DFT results

## diamond cubic Si, rhodium in an interstitial position (Rh_{i}), charge 0, spin 1/2, about C2v symmetry, nucleus: Si with 4 Si at 2.34 to 2.36 Å, 4.84 Å from the atom with the most spin, mean of 2 alike
DD-PBE0 on HSE06 geometries results
remark: sensitive to the k-mesh; the isotropic part lacks core polarization
isotropic ²⁹Si hyperfine parameter A_iso: 3.71 MHz
²⁹Si anisotropic hyperfine parameter b (with A∥ = a + 2b): 0.20 MHz